* Ag8Ga7SbO16 (R-3m): HSE06 net spin moment 0.00 μ_B/atom